Calculated properties

Crystal	Space group	System	Functional	Remark	Result
the Si adatom on Si-terminated CuAl2-type Ta2Si(211)	-	top atoms shifted to the lowest form found in the cut's own cell	RPBE	not checked against measurements; this form of the face wouldn't be stable in equilibrium	effective formation energy (against the bulk, stoichiometric crystal at 300 °C) -0.22 eV
Si-Si bond cleavage in SiHF2-SiH3 (a cluster model of silicon) by F⁻ in aqueous solution	-	associative attack at 1 molar etchant, with 3 more water molecules included explicitly	r2SCAN-D4/SMD//B3LYP-D4	this method missed its lab check	Gibbs energy of the third intermediate relative to the separated reactants (with the bond broken and a new group on the center, 25 °C) 20.0 kJ/mol; Gibbs energy of the product complex relative to the separated reactants (25 °C) -129.5 kJ/mol
amorphous multicomponent oxide with In, Ga and Zn cations in a mole ratio of 3:1:2	-	O atom (neighbours Ga at 1.79 Å (which has 4 O), Zn at 1.94 Å (4 O), Zn at 2.05 Å (4 O)), defect-free, melt-quenched sample 4, broadened by 1 eV, energy scale aligned to the experimental peak of ZnO	LAK with a full core hole on r2SCAN geometries	not checked against measurements; a learned potential made the glass	peak cross-section of the O K-edge absorption (1st of 3 peaks) 1.01 Mb; peak cross-section of the O K-edge absorption (2nd of 3 peaks) 0.90 Mb; peak cross-section of the O K-edge absorption (3rd of 3 peaks) 0.65 Mb
zinc blende aluminum arsenide	F-43m, No. 216	manganese-for-aluminum substitution	HSE06	-	distance from the Mn atom to its nearest neighbour, As (charge +1) 2.49 Å; displacement of the Mn atom from the lattice site (charge +1) 0.01 Å; distance from the Mn atom to its nearest neighbour, As (charge 0) 2.49 Å; displacement of the Mn atom from the lattice site (charge 0) 0.02 Å; distance from the Mn atom to its nearest neighbour, As (charge -1) 2.51 Å; displacement of the Mn atom from the lattice site (charge -1) 0.02 Å
AlPt	P213, No. 198	free-standing [111] nanowire (d = 0.75 nm), 26 atoms per unit cell, composition Al13Pt13	r²SCAN	-	share of the bulk's bonds lost in the ideal cut (bonds of up to 3.12 Å) 37 %; share of undercoordinated atoms in the ideal cut 96 %
amorphous In-Ga-Zn oxide (In:Ga:Zn = 3:2:1)	-	O atom (bonded to 2 In and 2 Ga; 3.17 Å from the defect) at an O vacancy holding two H (charge +2; as one H on metal and a hydroxyl; the missing O was bonded to 2 In and 1 Zn; nearest metals In at 1.9 Å, Zn at 2.3 Å, In at 2.6 Å, Ga at 2.9 Å and Ga at 3.3 Å)	HSE06 on r2SCAN geometries	such values missed their lab check; a learned potential made the glass; the sign means little, as η is near 1	quadrupole coupling C_Q of ¹⁷O -3.10 MHz
amorphous multicomponent oxide with In, Ga and Zn cations in a mole ratio of 2:1:1	-	H atom (of a hydroxyl; nearest O at 1.007 and 1.64 Å; its O has Zn at 2.00 Å (which has 5 O), In at 2.18 Å (6 O), In at 2.25 Å (6 O)) at interstitial H (charge +1; as a hydroxyl; nearest metals Ga at 2.4 Å, In at 2.5 Å, Zn at 2.6 Å, In at 2.6 Å and Zn at 3.0 Å)	r²SCAN	such values missed their lab check, which had only other elements; a learned potential made the glass	quadrupole coupling C_Q of ²H 0.175 MHz; field-gradient asymmetry η 0.05
B-doped antipolar orthorhombic Pbca Hf0.5Zr0.5O2 with 6.25% B on the cation sites and 1.56% charge-compensating O vacancies on the O sites	-	0 GPa, Hf15Zr15B2O63 quasirandom supercell, single configuration	r²SCAN	not checked against measurements	energy relative to the polar Pca21 phase -2.9 meV per formula unit
SiCl2 adsorbed on W(110)	-	-	r2SCAN+rVV10//rev-vdW-DF2	the same calculation in rev-vdW-DF2 missed its lab check; some starts fell apart, so it may be short-lived	adsorption energy (negative if bound) -3.59 eV; formation energy (against HCl(g), SiH4(g) and H2(g)) -3.51 eV
magnesium oxide (MgO)	Fm-3m, No. 225	cobalt-for-magnesium substitution, net charge +1 e	HSE06	-	distance from Co to O (the 6 nearest O) 1.98 Å; stretching force constant between Co and O (the 6 nearest O) 3.9 eV/Å²
amorphous In-Ga-Zn oxide (In:Ga:Zn = 5:1:6)	-	Zn atom (bonded to 4 O at 1.94 to 2.02 Å) (the higher in coupling of 2 such), defect-free, quenched sample 2	r²SCAN	such values missed their lab check; a learned potential made the glass	quadrupole coupling C_Q of ⁶⁷Zn 30.8 MHz; field-gradient asymmetry η 0.61
CH3 adsorbed on Mo(110) with an Br precoverage of 6.2 nm⁻²	-	in-plane cell area 1.12 nm²	r2SCAN+rVV10//rev-vdW-DF2	the same calculation in rev-vdW-DF2 missed its lab check on clean surfaces	adsorption energy (negative if bound) -2.21 eV; change in adsorption energy from the clean surface (positive if weaker) 0.44 eV
bare (10-10) surface of wurtzite ZnO	-	reaction ZnCl2(PMe3)2* + 2 H* (on O) → Zn vacancy holding 2 H + ZnCl2(PMe3)2(g) at a top Zn atom (originally bonded to 3 O), surface area of 1.34 nm² per cell	RPBE//r2SCAN+rVV10	not checked against measurements; a state may be metastable	desorption energy of the etch product 1.04 eV
aqueous Si-N acid hydrolysis of Si(OH)2F-NHSiH3 (SiN cluster model) with H3O⁺	-	associative attack at 1 molar etchant, with 3 more water molecules included explicitly	ωB97M-V/C-PCM//B3LYP-D4	this method missed its lab check	Gibbs energy of the product complex relative to the separated reactants (25 °C) -36.6 kJ/mol
gas-phase dissociation B(O)Me → BMe + O	-	-	CCSD(T)//ωB97X-D3(BJ)	not checked against measurements	bond dissociation energy at 0 K 9.14 eV
gas-phase ion-pair dissociation e⁻ + FeH2(CO) → FeH(CO)⁺ + H⁻ + e⁻	-	-	B2GP-PLYP-D3(BJ)//ωB97X-D3(BJ)	not checked against measurements; a ground state's spin is unsure	thermochemical threshold energy at 0 K 8.93 eV
AlN:Sc (41.7 cat%), layered hexagonal structure with the layers fixed flat	-	pinned to the wurtzite polymorph's (0001) surface mesh, biaxial in-plane strain of -1%, cation disorder from a single Al28Sc20N48 SQS	PBEsol	not checked against measurements	energy relative to the wurtzite film 182.9 meV per formula unit
decomposition of adsorbed CCHC to adsorbed CHC and adsorbed atomic carbon on the Ru(10-15) surface	-	-	rev-vdW-DF2	this method missed its lab check	activation barrier from the adsorbed reactant 0.79 eV
thermal ALD of RuSi on Ru/Si-terminated CsCl-type RuSi(110) from Ru(tmm)(CO)3, then SiH4, then H2	-	doses: 10 Pa for 2 s then 100 Pa for 10 s then 100 Pa for 10 s, with 5 s purges, tmm: trimethylenemethane	a mean-field microkinetic model on RPBE//rev-vdW-DF2 (worse than guessing on published processes)	this model missed its lab check; the model has no sink for the precursor's carbon, so any that stays limits growth; no growth of RuSi; that may be false, as this functional puts deposition too far uphill	net Ru growth per cycle (400 °C) 0.00 atoms/nm²; net Si growth per cycle (400 °C) 0.00 atoms/nm²
amorphous multicomponent oxide with In, Ga and Zn cations in a mole ratio of 1:3:2	-	Ga atom (bonded to 4 O; 3.56 Å from the defect) at an O vacancy holding two H (charge +2; as one H on metal and a hydroxyl; the missing O was bonded to 1 In, 1 Ga and 2 Zn; nearest metals Ga at 1.7 Å, Zn at 2.1 Å, Zn at 2.3 Å, In at 2.8 Å and Ga at 3.5 Å)	r²SCAN	such values missed their lab check; a learned potential made the glass	quadrupole coupling C_Q of ⁷¹Ga 6.9 MHz; field-gradient asymmetry η 0.79
amorphous SiO2 with 4.1 OH per nm²	-	reaction O-H* + Hf(NMe2)4 → O-Hf(NMe2)3* + HNMe2 (Hf(NMe2)4 = tetrakis(dimethylamido)hafnium) at a full inhibitor layer of 1,2,4-triazole (bound by triazole + OH* → C2H2N3* + H2O; 3.4 per nm²), less one molecule per cell,, 1.45 nm² cell	rev-vdW-DF2//r2SCAN+rVV10	not checked against measurements; from a constrained structure, not a true saddle; one patch of a glass that a learned potential made; the slab has a lower form	transition-state energy (relative to the separated reactants) -1.25 eV
Mn at the Σ9 (221)[1-10] symmetric tilt grain boundary in fcc Cu	-	substituting for Cu, 1.3 solute atoms per nm²	PBEsol + Landauer transport	the same calculation in r2SCAN missed its lab check on pure metals' clean boundaries; the functionals differ widely on the added resistance; what a magnetic solute adds depends strongly on the functional; may not be converged	specific resistance added to the clean boundary's 0.034 fΩ m²; specific resistance 0.280 fΩ m²; mean electron reflection probability 24.2 %; Landauer conductance per area 0.8641 ×10¹⁵ S/m²
gas-phase reaction Zn(nBu)Cl → ZnHCl + C4H8	-	C4H8: 1-butene	ωB97M(2)//PBE0-D3(BJ)	not checked against measurements	activation enthalpy at 298 K (one step) 202.2 kJ/mol
monoclinic hafnium oxide	P21/c, No. 14	tantalum interstitial defect, charge 0, spin 1/2, about C1 symmetry, nucleus: Hf with 7 O at 2.07 to 2.30 Å and 1 Ta at 2.60 Å, 2.6 Å from the atom with the most spin	HSE06	hardly checked against measurements for such a metal; the orbital term is left out, and may be large; the isotropic part lacks core polarization	principal ¹⁷⁷Hf hyperfine value (smallest in size) -0.87 MHz; principal ¹⁷⁷Hf hyperfine value (middle in size) -10.8 MHz; principal ¹⁷⁷Hf hyperfine value (largest in size) -13.3 MHz
anatase titanium dioxide	I41/amd, No. 141	nitrogen–nitrogen defect pair (N_O–N_O), lowest-energy structure taken separately for each charge	HSE06	not checked against measurements	relaxation volume (charge +4, Fermi level at the valence band top) 18.6 Å³; relaxation volume (charge +4, Fermi level at the conduction band bottom) 17.7 Å³; slope of the formation energy with tensile biaxial strain in the (001) plane (charge +4, Fermi level at the valence band top) -202 meV/%; slope of the formation energy with tensile strain under uniaxial stress along [100] (charge +4, Fermi level at the valence band top) -80 meV/%
the reaction AlH(CH3)2* + TaI5* → AlH(CH3)2I* + TaI4* on Al-terminated Al3Ta(110)	-	-	harmonic transition-state theory on RPBE//rev-vdW-DF2	only an estimate, as no saddle converged	log10 of the forward rate constant in s⁻¹ (200 °C, per site at unit coverages) 2.6; log10 of the forward rate constant in s⁻¹ (300 °C, per site at unit coverages) 4.2; log10 of the forward rate constant in s⁻¹ (400 °C, per site at unit coverages) 5.4; log10 of the backward rate constant in s⁻¹ (300 °C, per site at unit coverages) -6.8
H2* → 2 H* on acac-precovered Rh(111) (1.3 acac/nm²)	-	1.57 nm² cell, acac: acetylacetonate	RPBE//rev-vdW-DF2	-	reverse activation barrier from the separately adsorbed products 0.56 eV; energy of the transition state relative to the gas-phase reactant -0.14 eV
atomic O/In0.5Ga0.5As(110), clean surface	-	θ = 0.69 nm⁻²	r2SCAN+rVV10	the alloy is an ordered stand-in; a bond of the surface opens	net Bader charge on the adsorbate -1.22 e; vacuum level shift on adsorption 0.03 eV; magnitude of the adsorbate's Hirshfeld spin moment 0.00 μB
pseudomorphic Al0.25Ga0.75N on GaN(0001)	-	Ga atom (bonded to 1 H at 1.83 Å and 4 N at 1.97 to 2.03 Å; bonded to the added H; 6.1 Å into the GaN from the interface at the Ga face (0001) of GaN) at interstitial H (charge -1; 5.5 Å into the GaN from the interface at the Ga face (0001) of GaN) in a stack	PBEsol ΔSCF on HSE06 geometries	atoms' shifts narrowly missed their lab check; one small model of the interface; the alloy is an ordered stand-in	core-level Ga 2p binding-energy shift (relative to the same atom without the defect) -0.66 eV; initial-state part of the Ga 2p shift (relative to the same atom without the defect) -0.65 eV; final-state (screening) part of the Ga 2p shift (relative to the same atom without the defect) -0.01 eV
polar Pca2₁ HfO2 with cation-site fractions of 3.12% Gd and 3.12% Nb	-	0 GPa, Hf30GdNbO64 quasirandom supercell, single configuration	r2SCAN+rVV10	not checked against measurements	mean optical permittivity 4.78
bare GaN(10-10)	-	etch step *GaCl + Cl2(g) → *GaCl-Cl + Cl (on 1 N) (Cl2 splitting its Cl-Cl bond; once the site has reacted with 1 Cl2), 0.99 nm² cell	rev-vdW-DF2//r2SCAN+rVV10	not checked against measurements; other bonds change too; the product is barely a minimum; the product isn't quite the equation's	reaction energy (from the separated reactants to the product) -2.17 eV
wurtzite AlN	P63mc	P on N's site, charge +1, spin 1/2, about C3v symmetry, nucleus: Al with 4 N at 1.86 to 1.92 Å, 4.79 Å from the atom with the most spin, mean of 3 alike	r2SCAN on HSE06 geometries	the isotropic part lacks core polarization	isotropic ²⁷Al hyperfine coupling a 4.51 MHz; axial ²⁷Al hyperfine coupling b (A∥ = a + 2b) 1.55 MHz